tetragonal MnAl3 (I4/mmm, no. 139)
functional: r2SCAN meta-GGA
D_calc: 3.94 g/cm³
energy above the convex hull of competing phases: 2 meV/atom
cohesion energy: 3.73 eV atom⁻¹
DOS(E_F): 0.39 per eV per atom
experimental value: MnAl3 (phase not stated): density 3.896 g/cm³ (X-ray)

Mg(BF4)F (C2/c)
functional: r2SCAN+rVV10
D_calc: 2.75 g/cm³
energy above the convex hull of competing phases: 17 meV/atom
cohesion energy: 5.21 eV atom⁻¹

orthorhombic La3GaO6 (Cmc2_1, no. 36)
functional: r2SCAN meta-GGA
D_calc: 6.13 g/cm³
energy above the convex hull of competing phases: -7 meV/atom
cohesion energy: 6.50 eV atom⁻¹

BaRu2Sb2 (I4/mmm)
functional: r2SCAN meta-GGA
D_calc: 7.86 g/cm³
energy above the convex hull of competing phases: 50 meV/atom
cohesion energy: 4.47 eV atom⁻¹
DOS(E_F): 0.32 per eV per atom

Tl4HgI6 (P4/mnc)
functional: r2SCAN+rVV10
D_calc: 7.27 g/cm³
energy above the convex hull of competing phases: -18 meV/atom
cohesion energy: 2.33 eV atom⁻¹

monoclinic Ag2CdSnSe3S (Cm, no. 8)
functional: r2SCAN+rVV10
D_calc: 5.58 g/cm³
energy above the convex hull of competing phases: 18 meV/atom
cohesion energy: 3.18 eV atom⁻¹

Ba5Ru2O10 (P63/mmc)
functional: r2SCAN meta-GGA
D_calc: 6.31 g/cm³
energy above the convex hull of competing phases: 9 meV/atom
cohesion energy: 5.36 eV atom⁻¹

tetragonal La2Bi2Ti3O12 (I4/mmm, no. 139)
functional: r2SCAN meta-GGA
D_calc: 7.12 g/cm³
energy above the convex hull of competing phases: 2 meV/atom
cohesion energy: 6.17 eV atom⁻¹